Computed values

r²SCAN run on monoclinic ordered RhSn0.75Ge0.25 in Pm finished: interband ε2 (0.5 eV) = 22, interband ε2 (0.75 eV) = 12, interband ε2 (1 eV) = 16, interband ε2 (1.25 eV) = 28, interband ε2 (1.5 eV) = 22, interband ε2 (2 eV) = 17
r2SCAN+rVV10 run on UIBr2 in Cmcm finished: electrons per atom (filled shells, U 6d) = 1.8, electrons per atom (filled shells, U 5f) = 3.2, band centre from the valence band top (filled shells, U 5f) = -0.39 eV, electrons per atom (filled shells, I 5p) = 5.2, band centre from the valence band top (filled shells, I 5p) = -3.10 eV, electrons per atom (filled shells, Br 4p) = 5.3
r²SCAN run on CaScRh in P4/nmm finished: permittivity at 633 nm (ε1) = -3.6, permittivity at 633 nm (ε2) = 9.2
r²SCAN run on monoclinic strontium scandium tantalum oxide (Sr2ScTaO6) in P2_1/c finished: calculated least direct gap = 4.05 eV, calculated band gap with spin-orbit coupling = 3.97 eV
HSE06 run on monoclinic titanium vanadium sulfide (Ti3VS4) in P2/m finished: calculated band gap = 0.00 eV
r²SCAN run on tetragonal strontium palladium aluminum silicide (Sr2Pd3AlSi4) in P-4m2 finished: states at the Fermi level per eV per atom of its element (Sr 4d) = 0.32, states at the Fermi level per eV per atom of its element (Pd 4d) = 0.21, states at the Fermi level per eV per atom of its element (Al 3p) = 0.13, states at the Fermi level per eV per atom of its element (Si 3p) = 0.41
r2SCAN+rVV10 run on EuCuCmTe3 in Cmcm finished: site moments (Eu) = 6.92 μB
r²SCAN run on TaMo10 in C2/m finished: permittivity at 633 nm (ε1) = -0.95, permittivity at 633 nm (ε2) = 31
r2SCAN+rVV10 run on hexagonal Y6NiBi2 intermetallic in P-62m finished: log moment slope with log volume = 0.26, hydrostatic bulk modulus = 62.3 GPa
r²SCAN run on tetragonal dihafnium nitride in P4_2/mnm finished: volume = 15.4 Å³/atom
r²SCAN run on Ca2Pt4GeAs3 in P-4m2 finished: formation energy = -0.78 eV/atom
r²SCAN run on tetragonal Ta5Mo4Cr intermetallic in P4/mmm finished: interband ε2 (3 eV) = 20, interband ε2 (5 eV) = 18
r²SCAN run on Nb2VGa2 in P4/mbm finished: interband ε2 (3 eV) = 18, interband ε2 (5 eV) = 11
r²SCAN run on monoclinic Ba2Pt2Sn intermetallic in C2/c finished: electrons per atom (filled shells, Ba 5p) = 6.0, band centre from the Fermi level (filled shells, Ba 5p) = -13.86 eV, electrons per atom (filled shells, Pt 5d) = 9.3, band centre from the Fermi level (filled shells, Pt 5d) = -3.05 eV, electrons per atom (filled shells, Sn 5s) = 1.7, band centre from the Fermi level (filled shells, Sn 5s) = -7.45 eV
r2SCAN+rVV10 shifted to the HSE06 gap run on Cd3Se2S in Cc finished: refractive index at long wavelengths = 2.43, electronic permittivity = 5.89, refractive index at 589 nm = 2.65, birefringence at long wavelengths = 0.001, birefringence at 589 nm = 0.003, onset of direct absorption at 1 per μm = 1.72 eV
r²SCAN run on tetragonal Mg4Ni3In8 intermetallic in P-4m2 finished: colour CIELAB (L*) = 88, colour CIELAB (a*) = 2, colour CIELAB (b*) = 0.00, colour CIELAB (C*) = 2
r²SCAN run on rhombohedral YPd4In2Ga intermetallic in R-3m finished: electrons per atom (filled shells, In 5p) = 2.1, band centre from the Fermi level (filled shells, In 5p) = -3.23 eV, electrons per atom (filled shells, Ga 4s) = 1.1, band centre from the Fermi level (filled shells, Ga 4s) = -7.31 eV, electrons per atom (filled shells, Ga 4p) = 2.1, band centre from the Fermi level (filled shells, Ga 4p) = -3.98 eV
r²SCAN run on SrRuSn2 in P21/m finished: states at the Fermi level = 0.49 per eV per atom
r²SCAN run on tetragonal lanthanum nickel ruthenium germanide (La2Ni3RuGe4) in P-4m2 finished: interband ε2 (0.5 eV) = 56, interband ε2 (0.75 eV) = 47, interband ε2 (1 eV) = 35, interband ε2 (1.25 eV) = 25, interband ε2 (1.5 eV) = 22, interband ε2 (2 eV) = 19
r2SCAN+U run on trigonal yttrium chromium neptunium oxide (YCrNpO6) in P-31c finished: magnetisation = 0.40 T
r2SCAN+rVV10 run on monoclinic Y4CTe2 in C2/m finished: mean Bader basin volume (Y) = 18.7 Å³, mean Bader basin volume (C) = 20.4 Å³, mean Bader basin volume (Te) = 39.2 Å³
r²SCAN run on TiVMn in Imma finished: resistivity times mean free path along worst axis = 33.4 ×10⁻¹⁶ Ω m², spin polarisation of current = -4 %
r2SCAN+rVV10 run on orthorhombic cesium erbium zinc telluride (CsErZnTe3) in Cmcm finished: bulk modulus = 24 GPa
r2SCAN shifted to the HSE06 gap run on Bi2CuRuO6 in P21/c finished: onset of direct absorption at 10 per μm = 1.66 eV, efficiency of an ideal solar cell 0.5 μm thick by direct absorption = 25.7 %